First-principles data

Q: What does the study of adsorption in HSE06+D4 (starting from r2SCAN's structures) give for the (110) surface of MgNiP2O7 (C2) (remark: on one of two sides that nearly tie)?
A: The adsorption energy of H2O by HSE06+D4 is -1.11 eV and the adsorption energy of CO less that of H2O by HSE06+D4 is 0.40 eV.

Q: What does the study of adsorption in HSE06+D4 (starting from r2SCAN's structures) give for the (001) face of WTi$_{5}$O$_{13}$ (P2/m)?
A: The adsorption energy of H2O by HSE06+D4 is -0.65 eV.

Task: estimate the the study of adsorption in HSE06+D4 (starting from r2SCAN's structures) result for the (100) face of Nb$_{2}$SrO$_{6}$ (Amm2) (slab: large).
Answer: adsorption energy of H2O by HSE06+D4 -1.58 eV, adsorption energy of NH3 by HSE06+D4 -1.88 eV and adsorption energy of H2O less that of NH3 by HSE06+D4 0.30 eV

Q: What does the study of adsorption in HSE06+D4 (starting from r2SCAN's structures) give for the (110) face of AgS$_{2}$O$_{7}$ (C2/c)?
A: The adsorption energy of H2O by HSE06+D4 is -0.66 eV.

Q: What does the study of adsorption in HSE06+D4 (starting from r2SCAN's structures) give for the (110) face of MgCuAgSiS$_{4}$ (I-4) (slab: large)?
A: The adsorption energy of H2O by HSE06+D4 is -1.88 eV.

Task: estimate the the study of adsorption in HSE06+D4 (starting from r2SCAN+rVV10's structures) result for the (10-1) surface plane of monoclinic SnZrCs2Te4 (P2/c, No. 13) (slab: large).
Answer: adsorption energy of H2O by HSE06+D4 -0.80 eV

Q: What does the study of adsorption in HSE06+D4 (starting from r2SCAN's structures) give for the (001) face of AuMn$_{2}$LaTe$_{2}$O$_{12}$ (P-1)?
A: The adsorption energy of H2O by HSE06+D4 is -1.20 eV, the adsorption energy of NH3 by HSE06+D4 is -2.00 eV and the adsorption energy of H2O less that of NH3 by HSE06+D4 is 0.80 eV.